Computed values

crystal & space group & system & method & result \\
\hline
intermetallic RuNiCu$_{4}$Al$_{6}$ & P2/m & - & PBEsol & density of states within about 0.4 eV of the Fermi level 0.318 states/eV per atom \\
Pb$_{2}$ZnS$_{2}$Se & P3m1 & - & PBE+U & theoretical band gap 0.45 eV \\
Ta$_{3}$CN$_{2}$ & Imm2 & - & PBEsol & lattice constant a 5.820 Å; lattice constant b 9.008 Å; lattice constant c 5.258 Å; density 14.05 g/cm³; mean distance to the nearest neighbour 2.086 Å; shortest distance from C to its first shell of neighbours 2.067 Å \\
indium aluminum nitride (InAl$_{3}$N$_{4}$) & P3m1 & fixed GaAl$_{3}$N$_{4}$ cell & AM05 & theoretical smallest direct gap 1.615 eV \\